First-principles data

Formula	Space group	Method	Elastic constant (C11) [GPa]	Elastic constant (C12) [GPa]	Elastic constant (C44) [GPa]
Al$_3$BrGe$_3$Na$_4$O$_{12}$ sodalite	-	r2SCAN	80.5	44.6	31.1
ordered Cd$_{0.25}$Zn$_{0.75}$S	No. 215	r2SCAN	96.6	61.4	40.4